Calculated properties

Formula  Space group  Functional  Energy relative to the Ama2 phase [meV/atom]
SiO2  P6222  PBEsol  8.31